Simulation summary

PBEsol predicts that the band of the Si-O stretch of OH bonded to Si (mixed with the motion of the slab's own bonds; the higher in wavenumber of 2 such; 2 modes per cell) at the reacting site after the step O-SiMe3* + ZrCl4 → O-ZrCl3* + SiMe3Cl (earlier: SiMe3(NMe2) binds at O-H and loses NMe2 as HNMe2) on α-cristobalite SiO2(101) with 4.9 single silanols per nm² (1.6 nm² cell) (remark: not checked against measurements; the product may have lower forms; rough, from few k-points) has an infrared intensity (per cell, summed over both in-plane directions) of 200 km/mol.